DFT results

compound, symmetry, method, remark, energy of mixing from VPd2Ag and VPd2Cu in the P4/mmm structure [meV/atom]
V3Pd6Cu2Ag, Cmmm, LDA, doubtful: it includes the strain energy of another functional's geometry, 14.84
V3Pd6CuAg2, Cmmm, LDA (VWN), doubtful: it includes the strain energy of another functional's geometry, 12.49